Simulation summary

[r²SCAN] TlLa3O6 (Ia-3, no. 206), (111) surface plane: ionization energy = 5.06 eV